Simulation summary

C56H62Sn2 [P-1] was studied in DD-r²SCANH, where its calculated direct gap Eg,dir equals 2.633 eV. Within HISS, Zn8Pd3 [No. 12] is found to have a mean atomic volume of 14 Å³/atom. Within r²SCAN+D3(BJ)+SOC, ZnNaP [No. 187] (remark: doubtful) is found to have an electron effective mass of 0.41 m_e. Within r2SCAN meta-GGA, In2Ba3O6 [No. 139] (+1.5% [100] uniaxial strain) is found to have an electron effective mass of 0.35 m_e.